- CuRhO2(01-12)/MgO(100) heterojunction: r2SCAN+rVV10 with HSE06 band edges valence band lineup (film measured from the substrate) 1.91 eV, conduction band lineup (film measured from the substrate) -2.50 eV
- Mo0.25W0.75Te2 on HfSe2: r2SCAN+rVV10 (remark: unreliable, as it has next to no gap) binding energy per unit area 15.6 meV/Å^2, vdW gap width 3.67 Å, interlayer dipole step -0.135 eV
- SrFI on Mo0.5W0.5S2: HSE06 with r2SCAN's spin-orbit shift calculated bandgap of the bottom layer 2.05 eV, calculated bandgap of the top layer 5.42 eV
- TiN deposited on InAlAs2(110): DFT (r2SCAN) interfacial energy σ 1.75 J m⁻²
- R-3m LiRhO2(0001) on I-42d CuAlS2(101): r2SCAN+rVV10 work of separation 0.514 J m⁻², shortest interatomic distance across the interface 1.86 Å, dipole potential step across the interface -1.59 eV
- WSi2(110) on BaO2(001): r2SCAN+rVV10 with HSE06 band edges (remark: this method failed a lab check: a barrier's change between two metals on one substrate) electron barrier height 1.89 eV, hole barrier height 1.97 eV
- TaN(10-10) (P-6m2) deposited on SrGa4O7(100): r2SCAN+rVV10 shortest interatomic distance across the interface 1.92 Å, dipole potential step across the interface -0.878 eV
- Ti3Al(0001) deposited on cubic ZrO2(111): r2SCAN+rVV10 shortest interatomic distance across the interface 1.93 Å, dipole potential step across the interface 0.855 eV
- Cmcm SnSe(111) on F-43m ScPdSb(110): r2SCAN+rVV10 with HSE06 band edges valence band lineup (film measured from the substrate) -0.579 eV, conduction band lineup (film measured from the substrate) -0.489 eV
- single-layer ZrS3 in contact with CoSi2(111): r2SCAN+rVV10 with HSE06 band edges (remark: this method failed a lab check: a barrier's change between two contacts, against spectra) electron barrier height 0.382 eV, hole barrier height 1.64 eV
- Fm-3m Ni(100) on Pnma CaTiO3(010): r2SCAN+rVV10 shortest interatomic distance across the interface 1.90 Å, dipole potential step across the interface 0.822 eV
- Sn2Ba3P4 (space group P21/c, No. 14): derived from HSE06 and from an estimate of the branch point (r2SCAN+rVV10) shifted charge neutrality level (CNL) relative to the CBM -0.68 eV